Ba3NbV2O9 (Cm) by r2SCAN+U → mean Bader charge (Ba) 1.58 e, mean Bader charge (Nb) 2.78 e, mean Bader charge (V) 2.08 e, mean Bader charge (O) -1.30 e
Na$_{2}$LiCrF$_{6}$ (P2$_{1}$/c) by r2SCAN+U → mean Bader charge (Na) 0.91 e, mean Bader charge (Li) 0.92 e, mean Bader charge (Cr) 2.04 e, mean Bader charge (F) -0.80 e
Zr$_{2}$Si (P-62m) by r2SCAN → mean Bader charge (Zr) 1.03 e, mean Bader charge (Si) -2.07 e
La$_{5}$PdIn$_{2}$ (Pbam) by r2SCAN → mean Bader charge (La) 1.08 e, mean Bader charge (Pd) -1.92 e, mean Bader charge (In) -1.73 e
C$_{12}$H$_{12}$EuNaO$_{12}$ (C222$_{1}$) by r2SCAN+rVV10 → mean Bader charge (Na) 0.91 e, mean Bader charge (Eu) 2.21 e, mean Bader charge (H) 0.36 e, mean Bader charge (C) 0.64 e, mean Bader charge (O) -1.26 e
BaAgScTe$_{3}$ (P2$_{1}$/m) by r2SCAN+rVV10 → mean Bader charge (Ag) 0.04 e, mean Bader charge (Ba) 1.40 e, mean Bader charge (Sc) 1.71 e, mean Bader charge (Te) -1.05 e
La12ScCo7 (R-3) by r2SCAN → mean Bader charge (La) 0.72 e, mean Bader charge (Sc) 1.29 e, mean Bader charge (Co) -1.42 e
Ba8RhAu2Sn (P2/m) by r2SCAN → mean Bader charge (Ba) 0.94 e, mean Bader charge (Rh) -1.98 e, mean Bader charge (Au) -1.72 e, mean Bader charge (Sn) -2.13 e
La$_{2}$Ag$_{2}$In (P4/mbm) by r2SCAN → mean Bader charge (La) 1.41 e, mean Bader charge (Ag) -1.05 e, mean Bader charge (In) -0.72 e
AgMnPuO$_{6}$ (P-31c) by r2SCAN+U → mean Bader charge (Ag) 0.93 e, mean Bader charge (Mn) 1.96 e, mean Bader charge (Pu) 2.72 e, mean Bader charge (O) -0.93 e
NiAsO$_{2}$ (R-3m) by r2SCAN+U → mean Bader charge (Ni) 1.36 e, mean Bader charge (As) 0.98 e, mean Bader charge (O) -1.17 e
LaRuSi$_{2}$ (P2$_{1}$/m) by r2SCAN → mean Bader charge (La) 1.48 e, mean Bader charge (Ru) -1.14 e, mean Bader charge (Si) -0.17 e
CaO (P6$_{3}$/mmc) by r2SCAN → mean Bader charge (Ca) 1.52 e, mean Bader charge (O) -1.52 e
Fe$_{2}$Ni (Immm) by r2SCAN → mean Bader charge (Fe) 0.20 e, mean Bader charge (Ni) -0.39 e
C14H12N2O10Pd (P-1) by r2SCAN+rVV10 → mean Bader charge (N) -1.27 e, mean Bader charge (H) 0.39 e, mean Bader charge (Pd) 0.93 e, mean Bader charge (C) 0.65 e, mean Bader charge (O) -1.22 e
KGa(PO$_{4}$)F (Pna2$_{1}$) by r2SCAN → mean Bader charge (K) 0.89 e, mean Bader charge (Ga) 2.14 e, mean Bader charge (P) 3.89 e, mean Bader charge (O) -1.53 e, mean Bader charge (F) -0.79 e
Pb3WO6 (P21/c) by r2SCAN+rVV10 → mean Bader charge (Pb) 1.35 e, mean Bader charge (W) 3.07 e, mean Bader charge (O) -1.19 e
CaGeSi (P2/m) by r2SCAN → mean Bader charge (Ca) 1.37 e, mean Bader charge (Ge) -0.79 e, mean Bader charge (Si) -0.57 e
C16H39NaO6Si3 (R3) by r2SCAN+rVV10 → mean Bader charge (Na) 0.89 e, mean Bader charge (H) 0.02 e, mean Bader charge (Si) 3.02 e, mean Bader charge (C) -0.18 e, mean Bader charge (O) -1.28 e
Rh$_{4}$Ir$_{5}$Pt (C2/m) by r2SCAN → mean Bader charge (Rh) 0.11 e, mean Bader charge (Ir) -0.04 e, mean Bader charge (Pt) -0.23 e
ordered Mg$_{0.6}$Zn$_{0.4}$ (Immm) by r2SCAN → mean Bader charge (Mg) 1.44 e, mean Bader charge (Zn) -2.16 e
Ca$_{5}$YMg$_{6}$ (Immm) by r2SCAN → mean Bader charge (Ca) 1.21 e, mean Bader charge (Y) 0.85 e, mean Bader charge (Mg) -1.15 e
C$_{22}$H$_{26}$Cd$_{2}$N$_{8}$O$_{18}$ (P-1) by r2SCAN+rVV10 → mean Bader charge (Cd) 1.39 e, mean Bader charge (C) 0.57 e, mean Bader charge (O) -1.09 e, mean Bader charge (N) -0.65 e, mean Bader charge (H) 0.37 e
La2Cu5Au5 (Pmmm) by r2SCAN → mean Bader charge (La) 1.67 e, mean Bader charge (Cu) 0.04 e, mean Bader charge (Au) -0.70 e
Na$_{3}$LiNp$_{2}$S$_{6}$ (C2/m) by r2SCAN → mean Bader charge (Na) 0.87 e, mean Bader charge (Li) 0.92 e, mean Bader charge (Np) 2.05 e, mean Bader charge (S) -1.27 e
Mn$_{5}$Ru$_{6}$Ga (Cmmm) by r2SCAN → mean Bader charge (Mn) 0.72 e, mean Bader charge (Ru) -0.66 e, mean Bader charge (Ga) 0.36 e
Sm$_{2}$Mo$_{2}$C$_{3}$ (C2/m) by r2SCAN → mean Bader charge (Sm) 1.56 e, mean Bader charge (Mo) 0.93 e, mean Bader charge (C) -1.66 e
Ba$_{2}$SbAt (R-3m) by r2SCAN+rVV10 → mean Bader charge (Ba) 1.34 e, mean Bader charge (Sb) -1.86 e, mean Bader charge (At) -0.82 e
Li$_{5}$SbS$_{3}$I$_{2}$ (Pnnm) by r2SCAN → mean Bader charge (Li) 0.89 e, mean Bader charge (Sb) 1.19 e, mean Bader charge (S) -1.31 e, mean Bader charge (I) -0.87 e
Ti$_{6}$IrZn$_{5}$ (Cmmm) by r2SCAN → mean Bader charge (Ti) 1.21 e, mean Bader charge (Ir) -2.41 e, mean Bader charge (Zn) -0.97 e
SrLaCuTeS$_{2}$ (Cmcm) by r2SCAN+rVV10 → mean Bader charge (Sr) 1.53 e, mean Bader charge (La) 1.84 e, mean Bader charge (Cu) 0.26 e, mean Bader charge (Te) -1.07 e, mean Bader charge (S) -1.28 e
LiFePO4 (Cmcm) by r2SCAN+U → mean Bader charge (Li) 0.91 e, mean Bader charge (Fe) 1.54 e, mean Bader charge (P) 3.87 e, mean Bader charge (O) -1.58 e